DFT results

Q: What does r2SCAN molecular dynamics give for a recoiling Al atom in AlN (P63mc) (wurtzite structure, bonded to 4 N, 192-atom cell at 0 K, kicked along [-0.52 1 -0.48 0.13], 41° from pointing at a bonded neighbour, on a line that passes 0.4 Å from the Al atom 3.1 Å ahead)?
A: The maximum PKA displacement at a recoil energy of 35.7 eV is 2.64 angstrom, the maximum PKA displacement at a recoil energy of 42.8 eV is 2.80 angstrom, the maximum PKA displacement at a recoil energy of 51.4 eV is 3.01 angstrom, the maximum PKA displacement at a recoil energy of 56.3 eV is 3.14 angstrom and the maximum PKA displacement at a recoil energy of 61.6 eV is 4.51 angstrom.

Q: What does r2SCAN molecular dynamics give for a struck Sb lattice atom in Sb2 Te3 (tetradymite structure, bonded to 6 Te, 140-atom cell at 0 K, at r2SCAN+rVV10's lattice, kicked about 3° off the line of one of its bonds, away from that neighbour, 3° from pointing at a bonded neighbour, 127° from the c axis, on a line that passes 0.2 Å from the Te atom 3.2 Å ahead)?
A: The maximum PKA displacement at a recoil energy of 22.6 eV is 1.59 angstrom and the maximum PKA displacement at a recoil energy of 24.8 eV is 1.62 angstrom.

Q: What does r2SCAN molecular dynamics give for a struck O lattice atom in N2 O1 Si2 (sinoite structure, axes c < b < a, bonded to 2 Si, 200-atom cell at 0 K, kicked along [-0.39 1 -0.21], 48° from pointing at a bonded neighbour, on a line that passes 0.6 Å from the N atom 2.6 Å ahead)?
A: The maximum PKA displacement at a recoil energy of 11.9 eV is 1.67 angstrom, the maximum PKA displacement at a recoil energy of 14.3 eV is 1.89 angstrom, the maximum PKA displacement at a recoil energy of 17.2 eV is 2.30 angstrom, the maximum PKA displacement at a recoil energy of 20.6 eV is 3.65 angstrom, the maximum PKA displacement at a recoil energy of 22.6 eV is 5.96 angstrom and the maximum PKA displacement at a recoil energy of 24.8 eV is 5.71 angstrom.

Q: What does r2SCAN molecular dynamics give for a struck C lattice atom in C1 Si1 (P6$_{3}$mc) (4H polytype, on one of the polytype's inequivalent sites, bonded to 4 Si, 192-atom cell at 0 K, kicked along [0.01 0.04 -0.05 1], 69° from pointing at a bonded neighbour, on a line that passes 0.1 Å from the Si atom 3.1 Å ahead)?
A: The maximum PKA displacement at a recoil energy of 11.9 eV is 1.53 angstrom, the maximum PKA displacement at a recoil energy of 14.3 eV is 1.66 angstrom, the maximum PKA displacement at a recoil energy of 17.2 eV is 1.78 angstrom, the maximum PKA displacement at a recoil energy of 20.6 eV is 1.87 angstrom, the maximum PKA displacement at a recoil energy of 24.8 eV is 1.95 angstrom and the maximum PKA displacement at a recoil energy of 29.7 eV is 2.02 angstrom.